Calculated properties

| crystal | case | functional | remark | barrier height measured from the adsorbed state [eV] | apparent barrier (transition state vs. separated reactants) [eV] |
|---|---|---|---|---|---|
| methylated amorphous SiO2 (a model of SiOCH), with 2.8 Si-CH3 and 1.4 OH per nm² | reaction OH* + pyrrole → NC4H4* + H2O, 1.45 nm² cell | HSE06-D3(BJ)//r2SCAN+rVV10 | r2SCAN+rVV10 missed its lab check on barriers; one patch of a glass that a learned potential made; the slab may have a lower form | 2.08 | 1.33 |